* CaAg2As2 in I4/mmm: rMGGAC electronic density of states near the Fermi level (within about 0.2 eV) 0.357 states/eV per atom
* Mo2AsP in Imm2, same cell size and shape as Ta2AsP: r2SCAN meta-GGA electronic density of states near the Fermi level (within about 0.2 eV) 0.682 states/eV per atom, mean Fermi speed 3.456 10⁵ m/s, intraband plasma frequency ωp (isotropic average) 3.937 eV, orientation-averaged ρλ product 13.04 10⁻¹⁶ Ω m²
* Hf2NbSe2Te4 in P3m1, +0.5% strain applied along the [11-20] axis: TM electronic density of states near the Fermi level (within about 0.2 eV) 0.404 states/eV per atom
* Mg6LaZr in P4/mmm: HSE06 hybrid DFT electronic density of states near the Fermi level (within about 0.2 eV) 0.484 states/eV per atom
* Y3Rh2In in P4/mmm: HSE06 hybrid DFT electronic density of states near the Fermi level (within about 0.2 eV) 0.343 states/eV per atom
* MnFeO3 in R3: rVV10 electronic density of states near the Fermi level (within about 0.2 eV) 0.843 states/eV per atom, spin polarisation of the electronic states near the Fermi level -8.97 %, largest local magnetic moment (spin contribution) 3.373 Bohr magnetons
* In4Te3 in R-3m, same cell size and shape as Bi4Te3: DFT-LDA electronic density of states near the Fermi level (within about 0.2 eV) 0.480 states/eV per atom
* diamond cubic Sn: WC electronic density of states near the Fermi level (within about 0.2 eV) 0.081 states/eV per atom
* RhMn in Pm-3m: SOGGA11 electronic density of states near the Fermi level (within about 0.2 eV) 0.847 states/eV per atom, mean Fermi speed 3.711 10⁵ m/s, spin polarisation of the electronic states near the Fermi level 81.39 %, largest local magnetic moment (spin contribution) 3.445 Bohr magnetons; vs experimental value: RhMn (tetragonal CuAu (L1_0) type, P4/mmm): ordered moment 2.3 μB (for Mn, 77 K, neutron diffraction)
* SrRuSn3 in I4mm: LAK electronic density of states near the Fermi level (within about 0.2 eV) 0.688 states/eV per atom
* PdAl2 in Fm-3m: r2SCAN meta-GGA electronic density of states near the Fermi level (within about 0.2 eV) 0.371 states/eV per atom, mean Fermi speed 10.96 10⁵ m/s, shear modulus (VRH average) 38.41 GPa, aggregate Young's modulus Y (VRH) 104.3 GPa, C11 164.9 GPa, C12 100.0 GPa
* Ba2Cu2In in Immm: r²SCAN+SOC electronic density of states near the Fermi level (within about 0.2 eV) 0.672 states/eV per atom
* MgAl4 in I4/m: DFT (PBEsol) electronic density of states near the Fermi level (within about 0.2 eV) 0.428 states/eV per atom, intraband plasma frequency ωp (isotropic average) 10.07 eV, ab-plane unscreened plasma frequency 9.877 eV, Drude plasma frequency for light polarized along c 10.45 eV, orientation-averaged ρλ product 6.485 10⁻¹⁶ Ω m², (ρλ)_ab 6.692 10⁻¹⁶ Ω m²
* SrAuZn in Imma, same cell size and shape as SrRhZn: DFT (PBEsol) electronic density of states near the Fermi level (within about 0.2 eV) 0.553 states/eV per atom, intraband plasma frequency ωp (isotropic average) 5.693 eV, orientation-averaged ρλ product 10.14 10⁻¹⁶ Ω m²
* Pb2GeSi7 in R3m, same cell size and shape as Sn2GeSi7: r2SCAN meta-GGA electronic density of states near the Fermi level (within about 0.2 eV) 0.091 states/eV per atom
* Au2InZn3 in P-4m2: SOGGA (remark: doubtful) electronic density of states near the Fermi level (within about 0.2 eV) 0.316 states/eV per atom
* V2Ga3 in C2/m, same cell size and shape as V2Al3: DFT (PBEsol) electronic density of states near the Fermi level (within about 0.2 eV) 0.438 states/eV per atom
* TiVGe in P-62m: PBEsol+SOC electronic density of states near the Fermi level (within about 0.2 eV) 1.022 states/eV per atom, largest local magnetic moment (spin contribution) 0.676 Bohr magnetons, largest absolute orbital contribution to an atom's magnetic moment 0.042 Bohr magnetons
* Sn2C in I-4m2: SOGGA11 electronic density of states near the Fermi level (within about 0.2 eV) 0.369 states/eV per atom
* BaAg2GaS4 in I-42m: r2SCAN meta-GGA electronic density of states near the Fermi level (within about 0.2 eV) 0.390 states/eV per atom
* Nb2Ru in P-3m1, under an applied pressure of 2 GPa: DFT-LDA electronic density of states near the Fermi level (within about 0.2 eV) 0.495 states/eV per atom
* B2Al3N3P2 in R3m: HSE06 hybrid DFT electronic density of states near the Fermi level (within about 0.2 eV) 0.080 states/eV per atom
* L12 Pt3In, +1.5% strain applied along the [111] axis: rev-vdW-DF2 electronic density of states near the Fermi level (within about 0.2 eV) 0.787 states/eV per atom, mean Fermi speed 3.845 10⁵ m/s, strain energy Es 2.507 meV atom⁻¹, stress along the uniaxial loading direction (positive for tension) 3.326 GPa
* Zr2S2SeTe in P3m1, +1.5% equibiaxial strain in (0001), other strain components zero: r2SCAN meta-GGA electronic density of states near the Fermi level (within about 0.2 eV) 0.224 states/eV per atom